Computed values

With DFT-HSE06, we obtain for Y4Zr3O12 (P-1) a phonon thermal conductivity in the direction of highest conductivity at 300 K from HSE06 Boltzmann transport calculations of 7.17 W/(m·K) and a HSE06 gain in phonon thermal conductivity at 300 K on removing isotope scattering of 0.28 %.